Within DFT (r2SCAN), BYF (C2/m, No. 12) is found to have a hole self-trapping energy of 1.979 eV and a depth of the self-trapped hole's level of 4.62 eV.